SnLa3O6 (21-31) (R-3, no. 148) by r²SCAN (remark: perhaps lowered by a distortion) => surface formation energy 0.65 J/m2
MoHf5Sr24O36 (1-20) (P-3, no. 147) by r²SCAN => surface formation energy 0.86 J/m2
pyrochlore Lu2Ti2O7 (Fd-3m), (111) surface by r²SCAN (remark: may be polar) => surface formation energy 1.54 J/m2
InBiO2 (21-30) (P63/mmc, no. 194) by r²SCAN+rVV10 => surface formation energy 1.02 J/m2
SnRh3B (110) (Pm-3m, no. 221) by r²SCAN => surface formation energy 1.56 J/m2
ruthenium dioxide (221) (Pa-3, no. 205) by r²SCAN => surface formation energy 1.71 J/m2
CaB2C6 (010) (Fmm2, no. 42) by r²SCAN+rVV10 => surface formation energy 1.11 J/m2
CaSr3Si2O8 (310) (C2/c, no. 15) by r²SCAN => surface formation energy 1.03 J/m2
Cu5PdLa2 (010) (Cmcm, no. 63) by r²SCAN => surface formation energy 1.02 J/m2
ZnNi4Sc (100) (F-43m, no. 216), no spin by r²SCAN => surface formation energy 2.15 J/m2
Fe5B6 (111) (Cmmm, no. 65) by r²SCAN+rVV10 => surface formation energy 2.22 J/m2
Ru3V2Mg (001) (P4/mmm, no. 123) by r²SCAN => surface formation energy 1.82 J/m2
schafarzikite-type NiSb2O4 (210) by r²SCAN+U+rVV10 => surface formation energy 0.71 J/m2
CdZn2S3 (C2221), (011) surface by r²SCAN => surface formation energy 0.51 J/m2
Nb2Cu3Ga (P63/mmc), (21-30) surface by r²SCAN => surface formation energy 2.10 J/m2
Ga6Y (211) (P4/nbm, no. 125) by r²SCAN (remark: perhaps lowered by a distortion) => surface formation energy 0.85 J/m2